Simulation summary

Compound & Space group & System & Method & Remark & Result & experiment \\
\hline
GaIn3As2Sb2 & P3m1 & - & PBEsol & - & E_form -0.08 eV per atom & - \\
Pb2Sn4Se3Te3 & P2/m, no. 10 & -3.6% biaxial strain in (001), no Poisson relaxation & PET-MAD-S 1.6 (machine-learned potential) & - & total energy per atom referenced to zero strain 24.68 meV/atom; average in-plane stress (tensile positive) -3.818 GPa & - \\
WMoS4 & P-3m1 & - & GFN1-xTB (tight binding) & doubtful: it relaxed to a cell whose proportions differ from the given one's by over 8% & computed direct gap Eg,dir 0.986 eV & Mo0.5W0.5S2 (alloy, P63/mmc): smallest direct gap = 1.86 eV (300 K, A exciton transition energy, exciton binding not added) \\
tetranickel nitride & P-43m, no. 215 & - & MACE-MPA-0 (machine-learned potential) & - & V/N 10.4 Å³/atom & - \\